optPBE-vdW predicts that InHfIr$_2$ (I4/mmm) has a density of states within about 0.4 eV of the Fermi energy of 0.257 states/eV per atom.

r2SCAN gives ordered MoSe$_{1.75}$S$_{0.25}$ (Cm) (constrained to the Zr$_4$Se$_7$S lattice) a density of states within about 0.4 eV of the Fermi energy of 0.712 states/eV per atom, a spin polarisation in the vicinity of the Fermi level of 10.05 % and a max. atomic spin moment m$_s$ of 1.075 Bohr magnetons.

r2SCAN gives Pt$_2$CuGa (Fmmm) a density of states within about 0.4 eV of the Fermi energy of 0.238 states/eV per atom.

SOGGA predicts that Ba$_2$SrLaO$_4$ (C2/m) has a density of states within about 0.4 eV of the Fermi energy of 0.220 states/eV per atom and a mixing energy relative to Ba$_3$LaO$_4$ and Sr$_3$LaO$_4$ in the C2/m structure of -9.364 meV atom⁻¹.